Relaxed structures from a DFT study of interstitial O near the interface of amorphous HfO2 on monolayer WSe2

They can include metastable forms and reference structures, such as a clean host or a free molecule. Learned potentials proposed many of the starting structures, and made any amorphous part.

A periodic cell (H16Hf100O209Se64W32, charge -2), relaxed in HSE06+D3(BJ):
421
Lattice="13.1978 11.4296 0 -13.1978 11.4296 0 0 0 20.1295" pbc="T T T"
Se -4.538 6.37 1.548
Se 8.664 12.06 1.547
Se 6.987 14.912 1.535
Se -2.863 3.48 1.565
Se 0.397 3.483 1.61
Se 3.659 3.465 1.635
Se -1.221 6.329 1.6
Se 2.033 6.341 1.624
Se 5.295 6.332 1.597
Se -9.547 9.247 1.606
Se -6.183 9.234 1.576
Se -2.878 9.216 1.581
Se 0.396 9.197 1.595
Se 3.655 9.221 1.612
Se 6.99 9.22 1.572
Se 10.308 9.215 1.579
Se 2.022 12.046 1.601
Se -11.178 12.055 1.634
Se -7.877 12.089 1.62
Se -4.536 12.059 1.563
Se -1.244 12.058 1.587
Se 5.321 12.083 1.585
Se 11.962 12.07 1.601
Se -6.222 14.912 1.569
Se -2.879 14.909 1.559
Se 0.389 14.908 1.572
Se 3.659 14.892 1.588
Se -4.563 17.79 1.556
Se -1.25 17.776 1.566
Se 2.023 17.787 1.584
Se 5.3 17.776 1.556
Se 0.389 20.644 1.595
W -6.204 5.396 3.171
W -2.898 5.389 3.209
W -1.252 8.242 3.241
W -7.868 8.273 3.189
W -4.542 8.266 3.213
W 5.329 8.266 3.214
W 8.644 8.264 3.21
W -6.19 11.13 3.228
W -2.897 11.115 3.237
W 7.002 11.13 3.207
W 10.296 11.118 3.23
W -4.54 13.968 3.203
W -1.257 13.963 3.236
W 2.024 13.952 3.247
W 5.34 13.987 3.221
W 8.654 13.971 3.188
W -6.205 16.825 3.208
W -2.904 16.822 3.202
W 0.375 16.819 3.223
W 3.661 16.809 3.214
W -1.257 19.673 3.233
W 2.032 19.686 3.248
W -1.257 2.536 3.259
W 2.021 2.521 3.287
W 0.389 5.385 3.27
W 3.665 5.381 3.267
W 2.034 8.251 3.262
W -12.816 11.1 3.28
W -9.518 11.116 3.278
W 0.387 11.099 3.26
W 3.683 11.117 3.252
W -7.858 13.986 3.261
Se -4.566 6.342 4.835
Se 7.02 14.938 4.831
Se -4.554 17.781 4.85
Se 5.336 17.777 4.797
Se -2.929 3.5 4.874
Se 0.372 3.491 4.931
Se 3.672 3.482 4.921
Se -1.277 6.339 4.904
Se 2.024 6.353 4.915
Se 5.347 6.352 4.853
Se -9.494 9.186 4.893
Se -6.209 9.206 4.856
Se -2.905 9.204 4.889
Se 0.383 9.194 4.915
Se 3.7 9.209 4.896
Se 6.992 9.221 4.859
Se 10.286 9.206 4.88
Se -11.169 12.044 4.946
Se -7.829 12.08 4.911
Se -4.543 12.08 4.881
Se -1.259 12.067 4.904
Se 2.038 12.054 4.913
Se 5.365 12.086 4.876
Se 8.642 12.083 4.864
Se 11.922 12.062 4.916
Se -6.162 14.93 4.858
Se -2.912 14.931 4.869
Se 0.378 14.928 4.888
Se 3.677 14.916 4.881
Se -1.271 17.766 4.883
Se 2.018 17.764 4.869
Se 0.381 20.612 4.916
H -7.454 6.865 6.988
H 5.186 7.243 7.081
H -4.706 7.091 7.304
O -7.708 15.032 7.335
O 5.499 14.975 7.338
H 2.687 17.052 7.341
H 0.383 11.638 7.592
O 3.462 17.546 7.623
H -4.772 18.218 7.601
H 0.23 0.264 7.698
H 2.323 5.416 7.695
O 3.158 5.898 7.715
O 0.99 13.493 7.709
O 0.833 2.022 7.848
O -2.296 2.547 7.841
O -7.173 6.542 7.85
O 0.124 10.723 7.755
O -2.152 13.901 7.841
O -0.022 22.204 7.87
O 5.283 7.002 8.008
O -4.776 7.778 7.976
O 3.417 9.294 8.001
O -10.034 9.417 8.005
O 4.109 12.375 8.115
O 8.328 7.506 8.232
Hf -7.253 13.314 8.223
O -0.053 5 8.348
O -9.168 12.495 8.329
Hf 5.886 13.322 8.33
O 7.802 12.608 8.36
O -0.012 16.492 8.361
O 1.077 7.671 8.58
O -5.245 12.926 8.585
Hf -0.422 14.621 8.557
O 1.063 19.185 8.567
Hf -0.596 3.163 8.689
Hf 4.805 4.877 8.696
O 6.261 9.918 8.721
Hf 4.985 16.317 8.713
O -1.308 8.518 8.882
O -2.55 6.276 8.964
Hf 3.089 7.644 8.961
O -7.151 11.264 8.989
Hf 2.459 13.293 9
Hf 3.045 19.116 8.969
O -1.341 19.942 8.976
Hf -10.88 13.299 9.122
O 3.215 15.233 9.104
O 3.158 3.736 9.198
Hf 9.717 13.251 9.188
O -2.494 17.65 9.162
Hf 0.435 9.55 9.271
Hf 4.289 10.512 9.319
Hf -9.094 10.565 9.3
Hf 0.425 21.029 9.338
Hf -3.204 8.152 9.352
Hf -3.182 13.475 9.394
Hf -0.433 6.56 9.543
Hf -6.372 7.63 9.47
Hf 6.556 7.908 9.487
O -8.122 8.655 9.477
Hf -3.214 19.479 9.521
O 8.84 15.048 9.639
Hf -0.38 18.037 9.573
O 9.71 11.164 9.709
O 2.198 11.373 9.673
O -4.315 15.222 9.731
Hf 7.583 11.059 9.841
O -3.315 11.303 9.757
O -11.121 11.371 9.817
O -7.384 14.494 9.795
O 5.854 14.688 9.81
O -5.029 9.246 9.864
Hf -5.354 11.274 9.919
O 6.228 5.844 9.955
O 8.221 9.037 10.094
O 5.736 12.072 10.058
O 6.44 17.168 10.125
O 4.719 8.543 10.163
O 0.884 14.334 10.16
O 3.975 17.581 10.18
O -1.709 1.491 10.267
O 0.835 2.896 10.284
O 3.753 5.966 10.32
O -1.747 15.065 10.284
O -1.593 3.935 10.447
O 2.184 8.987 10.449
O -1.449 12.757 10.361
O 2.296 20.453 10.497
Hf -3.23 5.152 10.569
O -4.357 7.037 10.743
O 1.496 17.604 10.672
O 1.289 6.048 10.768
Hf -3.074 16.543 10.834
O -0.111 10.66 10.944
O 3.169 13.479 11.041
Hf -5.798 14.684 11.039
Hf 2.386 15.798 10.954
O -0.241 22.182 11.011
Hf 2.365 4.33 11.064
O -0.111 8.122 11.104
O 8.35 12.814 11.079
Hf 7.371 14.672 11.116
O -0.044 19.597 11.133
O -2.713 9.044 11.213
O -4.788 12.858 11.203
O -10.081 13.451 11.175
O -3.956 18.396 11.217
O -2.63 20.497 11.329
O -1.726 6.258 11.365
O 4.075 10.687 11.426
O -8.906 10.811 11.397
Hf -2.026 11.109 11.446
Hf 11.005 11.213 11.358
O -1.319 17.453 11.434
O -6.74 7.917 11.616
O 6.503 7.788 11.7
O 7.072 10.419 11.738
O -6.11 10.533 11.705
Hf 1.844 11.102 11.717
Hf 5.183 6.086 11.818
Hf -0.499 14.041 11.8
Hf 5.243 17.584 11.83
Hf -0.559 2.73 11.879
Hf -11.512 11.121 11.885
Hf 1.688 7.711 11.978
O -4.309 4.334 12.097
Hf -4.706 8.78 12.097
Hf 1.758 19.201 12.064
Hf 8.475 8.741 12.227
Hf 4.515 12.667 12.233
O -4.181 15.566 12.251
O -6.65 16.044 12.319
O 3.822 16.154 12.294
O 3.877 4.553 12.404
O -6.902 13.397 12.364
O 0.945 15.558 12.381
O 0.95 4.128 12.536
Hf 5.217 9.313 12.517
Hf -8.809 12.752 12.488
O 6.362 13.442 12.478
O 6.387 15.971 12.51
O 3.845 19.285 12.453
O 3.717 7.72 12.563
Hf -7.882 9.412 12.592
O 0.82 12.681 12.61
Hf -1.498 19.146 12.63
Hf -1.473 7.717 12.658
O 0.749 1.278 12.769
O -1.891 12.678 12.817
O 11.282 12.73 12.765
O -3.819 10.7 12.925
O 9.407 10.698 12.946
O 1.467 9.57 13.006
Hf 7.663 11.95 13.129
O 1.416 20.956 13.112
Hf -5.556 11.968 13.179
O -1.46 15.172 13.233
O 3.017 11.722 13.293
O -1.364 3.748 13.446
O -10.246 11.638 13.408
O 0.46 7.149 13.509
O -1.268 9.681 13.514
O 5.604 11.271 13.522
O 0.479 18.478 13.489
O -3.387 8.121 13.552
O -7.582 11.327 13.645
O -5.976 8.989 13.728
O -3.442 19.631 13.743
O 7.096 8.98 13.793
O 8.624 13.696 13.789
O 3.812 13.966 13.848
O -1.177 20.848 13.78
O -4.687 13.672 13.936
Hf -5.36 15.685 13.917
Hf 7.921 15.692 13.924
O 5.201 6.258 14.027
Hf -0.037 16.489 13.998
O 5.34 17.811 13.993
O -5.095 6.253 14.113
O -9.516 13.917 14.072
O -1.825 17.677 14.093
Hf 0.12 5.089 14.237
O -1.68 6.243 14.178
Hf -2.691 13.88 14.243
O -5.212 17.677 14.15
Hf -2.631 2.404 14.306
Hf 1.991 13.129 14.343
Hf 4.431 15.81 14.311
Hf 4.192 4.402 14.467
Hf -11.321 12.996 14.536
O 2.56 5.614 14.551
O -8.315 9.016 14.614
O 4.698 9.032 14.561
O 2.853 17.017 14.558
Hf 0.466 9.695 14.766
Hf -2.902 10.055 14.806
O 0.64 14.585 14.767
Hf 10.365 9.978 14.891
O 0.707 3.168 14.981
O -7.027 15.268 14.984
Hf 3.372 7.369 15.134
Hf 6.561 7.542 15.059
Hf -6.467 7.559 15.067
O 7.63 11.415 15.113
O 6.342 15.363 15.084
Hf 0.455 20.824 15.098
O -3.557 4.257 15.176
Hf -3.354 6.507 15.207
O -5.506 11.33 15.156
O -3.589 15.744 15.154
Hf -3.461 17.967 15.221
Hf 3.614 18.72 15.205
O 1.347 11.389 15.316
O -3.004 12.115 15.311
O 10.262 12.066 15.308
Hf 5.594 10.77 15.477
O -11.885 11.266 15.509
Hf -7.555 10.73 15.581
O 1.831 8.582 15.703
O 2.275 20.111 15.733
O -1.136 10.409 15.879
O -2.933 8.367 15.979
O -0.095 16.639 16.015
O -1.135 21.805 16.036
O -1.721 14.058 16.078
O -2.823 19.723 16.144
O -1.691 2.579 16.18
O -0.092 5.21 16.282
O 5.044 7.141 16.311
O -7.905 7.071 16.369
O 7.907 7.062 16.449
O 2.315 13.588 16.388
O -5.17 6.899 16.456
O 4.3 15.422 16.474
O 2.321 2.096 16.56
O 4.196 4.066 16.581
O -6.526 9.346 16.621
O 6.518 9.385 16.602
O -7.117 12.595 16.64
O 6.056 12.595 16.635
O 0.033 19.364 16.634
O 3.999 11.128 16.753
Hf 0.223 14.698 16.802
O -9.137 11.088 16.866
Hf -4.84 12.215 16.915
Hf 8.272 12.186 16.942
O -5.071 14.295 16.864
O 8.146 14.261 16.896
Hf 0.215 3.238 17.006
O 2.813 6.654 16.986
Hf -7.025 14.77 16.981
O 3.054 18.025 17.039
O -2.997 5.797 17.141
O -3.474 10.595 17.127
O 9.575 10.565 17.058
Hf -1.775 12.003 17.101
Hf 11.418 11.988 17.149
Hf 6.219 14.838 17.06
O -0.509 7.956 17.186
O -3.238 17.275 17.183
Hf -3.12 3.682 17.315
Hf 1.955 11.647 17.323
Hf -3.112 15.183 17.291
Hf -11.235 11.6 17.467
O 0.107 12.665 17.517
O 0.088 1.177 17.656
Hf 1.537 8.009 17.816
Hf -0.684 17.68 17.769
Hf 1.827 19.471 17.769
Hf -2.357 8.843 17.882
O -6.783 16.574 17.889
O 9.938 13.045 18.01
O -3.197 13.128 17.984
Hf 3.215 14.61 17.997
O 6.523 16.57 18.037
Hf -2.738 20.354 18.048
Hf 3.215 3.123 18.143
Hf -0.883 6.086 18.126
Hf 4.6 6.456 18.109
O -1.285 15.658 18.065
O 1.387 9.998 18.204
O 1.424 15.281 18.247
Hf 4.816 17.894 18.19
O -1.337 4.036 18.276
Hf -4.95 6.451 18.332
Hf -5.155 17.786 18.268
O 1.443 21.375 18.327
Hf -8.08 11.949 18.44
Hf 5.053 11.974 18.372
O 1.411 3.727 18.481
O 7.263 11.414 18.517
O -5.84 11.471 18.502
O -4.334 8.422 18.628
Hf -6.118 9.424 18.563
Hf 6.849 9.379 18.56
O -1.361 10.519 18.641
O -7.948 14.033 18.639
O 5.218 14.028 18.637
O 3.091 12.625 18.713
O 8.684 8.344 18.793
H -0.399 10.392 18.756
O 11.612 10.529 18.752
O -10.036 12.567 18.848
O 0.886 18.091 18.811
O 6.287 7.435 18.863
O -6.691 7.479 18.92
O 3.494 8.043 18.892
O -1.808 18.887 18.854
O 3.721 19.512 18.91
O -4.197 4.554 18.972
O 0.807 6.603 18.99
O -4.291 15.958 18.966
H -0.661 21.768 18.969
O -2.13 7.283 19.095
H 3.961 8.869 19.147
O 3.656 16.417 19.115
O 3.569 5.005 19.162
H -8.992 8.907 19.163
O -7.898 10.129 19.229
O 5.125 10.131 19.175
H 2.748 16.76 19.193
H 2.65 5.303 19.296
H -4.81 15.352 19.502
H 8.42 15.43 19.501
